- α-quartz SiO$_{2}$, Sn–O complex (Sn$_{\mathrm{Si}}$–O$_{\mathrm{i}}$), charge +1, spin 1/2, about C1 symmetry, nucleus: Si with 4 O at 1.59 to 1.62 Å, 5.17 Å from the atom with the most spin: PBEsol on HSE06 geometries (remark: the isotropic part lacks core polarization) Si-29 contact hyperfine constant 0.53 MHz, ²⁹Si anisotropic HFCC A$_{aniso}$ (A∥ = A$_{iso}$ + 2A_aniso) -0.14 MHz
- 4H-SiC, Al–O complex (Al$_{\mathrm{Si}}$–O$_{\mathrm{i}}$), 4H polytype, charge 0, spin 1/2, on the quasi-cubic site of Si, about Cs symmetry, nucleus: Si with 1 O at 1.67 Å and 3 C at 1.83 to 1.85 Å, 2.63 Å from the atom with the most spin: r2SCAN on HSE06 geometries (remark: the isotropic part lacks core polarization) Si-29 contact hyperfine constant -49.5 MHz, ²⁹Si anisotropic HFCC A$_{aniso}$ (A∥ = A$_{iso}$ + 2A_aniso) -3.73 MHz
- diamond cubic Si (space group Fd-3m), N on Si's site next to Zn on Si's site, charge 0, spin 1/2, about Cs symmetry, nucleus: Si with 3 Si at 2.32 to 2.36 Å and 1 Zn at 2.48 Å, with the most spin, mean of 2 alike: r2SCAN on HSE06 geometries (remark: the isotropic part lacks core polarization) Si-29 contact hyperfine constant -72.2 MHz, ²⁹Si anisotropic HFCC A$_{aniso}$ (A∥ = A$_{iso}$ + 2A_aniso) -19.0 MHz
- beta-Si3N4 (space group P63/m), N on Si's site, charge +2, spin 1/2, about Cs symmetry, nucleus: Si with 4 N at 1.73 to 1.76 Å, 3.34 Å from the atom with the most spin, mean of 2 alike: hybrid DFT (HSE06) (remark: the isotropic part lacks core polarization) Si-29 contact hyperfine constant 2.38 MHz, ²⁹Si anisotropic HFCC A$_{aniso}$ (A∥ = A$_{iso}$ + 2A_aniso) -0.51 MHz
- zinc blende Si$_{0.5}$Ge$_{0.5}$, germanium–silicon divacancy (V$_{\mathrm{Ge}}$–V$_{\mathrm{Si}}$), an ordered alloy, charge -1, spin 1/2, about C1 symmetry, nucleus: Si with 4 Ge at 2.39 to 2.43 Å, 5.88 Å from the atom with the most spin: DD-PBE0 on HSE06 geometries (remark: the ground state is unsure; sensitive to the k-mesh; the isotropic part lacks core polarization) Si-29 contact hyperfine constant -22.5 MHz, ²⁹Si anisotropic HFCC A$_{aniso}$ (A∥ = A$_{iso}$ + 2A_aniso) -5.88 MHz
- sinoite (Si$_{2}$N$_{2}$O), P–H complex (P$_{\mathrm{Si}}$–H$_{\mathrm{i}}$), charge -1, spin 1/2, about C1 symmetry, nucleus: Si with 3 N at 1.64 to 1.75 Å and 1 O at 1.65 Å, 4.1 Å from the atom with the most spin: r2SCAN on HSE06 geometries (remark: this charge is never the stable one; the isotropic part lacks core polarization) Si-29 contact hyperfine constant -9.04 MHz, ²⁹Si anisotropic HFCC A$_{aniso}$ (A∥ = A$_{iso}$ + 2A_aniso) -1.26 MHz